| Compound | Method | Remark | Result |
|---|---|---|---|
| Cu(111) [Fm-3m] covered by Nb5N6(0001) [P6_3/mcm] | r2SCAN+rVV10 | - | work of separation W_sep 2.47 J m⁻²; minimum interfacial distance 2.71 angstrom; Φ(Nb5N6) − Φ(Cu) -1.36 eV |
| NaBr(100) [Fm-3m] covered by HoTe(100) [Fm-3m], coincidence cell 2 | r2SCAN+rVV10 | this method failed a lab check: work of separation | work of separation W_sep 0.220 J m⁻² |
| Pt2Si(112) [I4/mmm] covered by NbC(100) [Fm-3m] | r2SCAN+rVV10 | - | work of separation W_sep 1.94 J m⁻²; minimum interfacial distance 2.01 angstrom; Φ(NbC) − Φ(Pt2Si) -1.64 eV |
| Ni3Sn4(001) [C2/m] covered by BaMoO3(100) [Pm-3m] | r2SCAN+rVV10 | - | work of separation W_sep 1.68 J m⁻²; minimum interfacial distance 1.91 angstrom; Φ(BaMoO3) − Φ(Ni3Sn4) -1.13 eV |